Calculations on Al<sub>4</sub>LaSi<sub>3</sub> (P-3) with PBEsol yield a magnetic moment of 0.00 μB/atom.